With r2SCAN-D4//ωB97X-D3(BJ), we obtain for the gas-phase dissociative ionization e⁻ + MoCpF → MoCp + F⁺ + 2 e⁻ (remark: not checked against measurements) a thermochemical threshold energy at 0 K of 24.00 eV.
With ωB97M-V//ωB97X-D3(BJ), we obtain for the gas-phase dissociative ionization e⁻ + TeMe(vinyl) → TeMe⁺ + C2H3 + 2 e⁻ (remark: not checked against measurements) a thermochemical threshold energy at 0 K of 10.96 eV.
With CCSD(T)//ωB97X-D3(BJ), we obtain for dissociative electron attachment to gas-phase TaHCl3 yielding H⁻ and TaCl3 (remark: not checked against measurements; a ground state's spin is unsure) a thermochemical threshold energy at 0 K of 2.07 eV.
Calculations on gas-phase negative ion formation via e⁻ + Zn(SiCl3)Cl → Zn(SiCl3)⁻ + Cl with B2GP-PLYP-D3(BJ)//ωB97X-D3(BJ) (remark: not checked against measurements) yield a thermochemical threshold energy at 0 K of 2.03 eV.
With r2SCAN-D4//ωB97X-D3(BJ), we obtain for the gas-phase dissociative ionization e⁻ + SiH3(OH) → SiH3 + OH⁺ + 2 e⁻ (remark: not checked against measurements) a thermochemical threshold energy at 0 K of 17.98 eV.
With PBE0-D3(BJ)//ωB97X-D3(BJ), we obtain for dissociative electron attachment to gas-phase ZrCl4(OH2) yielding Cl⁻ and ZrCl3(OH2) (remark: not checked against measurements) a thermochemical threshold energy at 0 K of 1.19 eV.
With B2GP-PLYP-D3(BJ)//ωB97X-D3(BJ), we obtain for the gas-phase dissociative electron attachment e⁻ + Hf(tBu)Cl3 → Hf(tBu)Cl2⁻ + Cl (remark: not checked against measurements) a thermochemical threshold energy at 0 K of 4.52 eV.
With r2SCAN-D4//ωB97X-D3(BJ), we obtain for the gas-phase dissociative electron attachment e⁻ + CuCp(CNMe) → CuCp⁻ + CNMe (CNMe: methyl isocyanide) (remark: not checked against measurements; a structure keeps a stray imaginary mode) a thermochemical threshold energy at 0 K of 1.64 eV.
With CCSD(T)//ωB97X-D3(BJ), we obtain for the gas-phase ion-pair formation e⁻ + Pd(allyl)F → Pd(allyl)⁺ + F⁻ + e⁻ (remark: not checked against measurements) a thermochemical threshold energy at 0 K of 7.53 eV.
Calculations on the gas-phase dissociative electron attachment e⁻ + ZnEt(OtBu) → ZnEt⁻ + OtBu with B2GP-PLYP-D3(BJ)//ωB97X-D3(BJ) (remark: not checked against measurements) yield a thermochemical threshold energy at 0 K of 3.13 eV.
With B2GP-PLYP-D3(BJ)//ωB97X-D3(BJ), we obtain for the gas-phase dissociative electron attachment e⁻ + HfCpH2 → HfH2 + Cp⁻ (remark: not checked against measurements) a thermochemical threshold energy at 0 K of 3.14 eV.
With B2GP-PLYP-D3(BJ)//ωB97X-D3(BJ), we obtain for Mo(CO)3(PH3)⁻ formation from gaseous Mo(CO)4(PH3) by electron-induced dipolar dissociation with loss of CO⁺ (remark: not checked against measurements) a thermochemical threshold energy at 0 K of 14.49 eV.
With ωB97M-V//ωB97X-D3(BJ), we obtain for the electron-induced heterolytic cleavage HfCl2Br → HfCl2⁺ + Br⁻ in the gas phase (remark: not checked against measurements) a thermochemical threshold energy at 0 K of 8.71 eV.
Calculations on the gas-phase dissociative electron attachment e⁻ + TaI4 → TaI3⁻ + I with PBE0-D3(BJ)//ωB97X-D3(BJ) (remark: not checked against measurements) yield a thermochemical threshold energy at 0 K of 1.21 eV.
With PBE0-D3(BJ)//ωB97X-D3(BJ), we obtain for the gas-phase ion-pair formation e⁻ + Mo(EtCp)2H2 → Mo(EtCp)2H⁺ + H⁻ + e⁻ (remark: not checked against measurements; a ground state's spin is unsure) a thermochemical threshold energy at 0 K of 7.87 eV.
Calculations on the gas-phase dissociative electron attachment e⁻ + SnMe2Cl2 → SnMeCl2 + CH3⁻ with ωB97M-V//ωB97X-D3(BJ) (remark: not checked against measurements) yield a thermochemical threshold energy at 0 K of 2.87 eV.
With PBE0-D3(BJ)//ωB97X-D3(BJ), we obtain for the gas-phase dissociative electron attachment e⁻ + GeCl2(PMe3) → GeCl(PMe3)⁻ + Cl (remark: not checked against measurements) a thermochemical threshold energy at 0 K of 3.50 eV.
Calculations on ion-pair dissociation of gaseous SCl into S⁺ and Cl⁻ by electron impact with ωB97M-V//ωB97X-D3(BJ) (remark: not checked against measurements) yield a thermochemical threshold energy at 0 K of 9.81 eV.
Calculations on the gas-phase dissociative electron attachment e⁻ + BBr3(OMe2) → BBr3⁻ + Me2O with r2SCAN-D4//ωB97X-D3(BJ) (remark: not checked against measurements) yield a thermochemical threshold energy at 0 K of -0.55 eV.
Calculations on dissociative electron capture by TiCl3(NH2) in the gas phase giving TiCl3 + NH2⁻ with ωB97M-V//ωB97X-D3(BJ) (remark: not checked against measurements) yield a thermochemical threshold energy at 0 K of 2.53 eV.
With B2GP-PLYP-D3(BJ)//ωB97X-D3(BJ), we obtain for the gas-phase dissociative ionization e⁻ + Rh(allyl)(CO)3 → Rh(allyl)(CO)2⁺ + CO + 2 e⁻ (remark: not checked against measurements) a thermochemical threshold energy at 0 K of 8.76 eV.
With ωB97M-V//ωB97X-D3(BJ), we obtain for the gas-phase ion-pair formation e⁻ + NbS2 → NbS⁺ + S⁻ + e⁻ (remark: not checked against measurements; unsure, as CCSD(T) disagrees) a thermochemical threshold energy at 0 K of 9.88 eV.
With ωB97M-V//ωB97X-D3(BJ), we obtain for the electron-induced heterolytic cleavage PtI2 → PtI⁺ + I⁻ in the gas phase (remark: not checked against measurements; unsure, as CCSD(T) disagrees) a thermochemical threshold energy at 0 K of 8.03 eV.
With CCSD(T)//ωB97X-D3(BJ), we obtain for dissociative ionization of gaseous TiClBr into TiCl + Br⁺ + 2 e⁻ by electron impact (remark: not checked against measurements) a thermochemical threshold energy at 0 K of 16.17 eV.
Calculations on the gas-phase dissociative electron attachment e⁻ + Ir(acac)(CO)2 → Ir(CO)2⁻ + acac (acac: acetylacetonato) with B2GP-PLYP-D3(BJ)//ωB97X-D3(BJ) (remark: not checked against measurements) yield a thermochemical threshold energy at 0 K of 2.41 eV.
Calculations on gas-phase negative ion formation via e⁻ + MnCl(CO)2 → Mn(CO)2⁻ + Cl with ωB97M-V//ωB97X-D3(BJ) (remark: not checked against measurements; a ground state's spin is unsure; spin-contaminated) yield a thermochemical threshold energy at 0 K of 3.81 eV.
Calculations on the gas-phase dissociative electron attachment e⁻ + Mo(CO)5(N2) → Mo(CO)4(N2)⁻ + CO with PBE0-D3(BJ)//ωB97X-D3(BJ) (remark: not checked against measurements) yield a thermochemical threshold energy at 0 K of -0.16 eV.
Calculations on the electron-induced heterolytic cleavage WO2H2 → W(O)H2⁺ + O⁻ in the gas phase with PBE0-D3(BJ)//ωB97X-D3(BJ) (remark: not checked against measurements) yield a thermochemical threshold energy at 0 K of 14.33 eV.
With ωB97M-V//ωB97X-D3(BJ), we obtain for the electron-induced heterolytic cleavage PH2Cl → PH2⁺ + Cl⁻ in the gas phase (remark: not checked against measurements) a thermochemical threshold energy at 0 K of 9.48 eV.
With r2SCAN-D4//ωB97X-D3(BJ), we obtain for the gas-phase dissociative electron attachment e⁻ + ZnEt(vinyl) → ZnEt⁻ + C2H3 (remark: not checked against measurements) a thermochemical threshold energy at 0 K of 2.48 eV.
Calculations on the gas-phase dissociative electron attachment e⁻ + 1,3,5-C6H3F3 → C6H2F3⁻ (SMILES Fc1[c]c(F)cc(F)c1) + H (parent molecule: 1,3,5-trifluorobenzene) with r2SCAN-D4//ωB97X-D3(BJ) (remark: not checked against measurements) yield a thermochemical threshold energy at 0 K of 2.44 eV.
With PBE0-D3(BJ)//ωB97X-D3(BJ), we obtain for the electron-induced heterolytic cleavage BCl2(O2CH) → BCl(O2CH)⁺ + Cl⁻ in the gas phase (remark: not checked against measurements) a thermochemical threshold energy at 0 K of 8.39 eV.